Simulation summary

Mg_{Si} in Si (in the q = -2 charge state) was studied in PBEsol, where its distance between Mg and its 4 nearest Si neighbours equals 2.48 Å and its k_stretch(Mg–Si) for the 4 nearest Si atoms equals 6.3 eV/Å².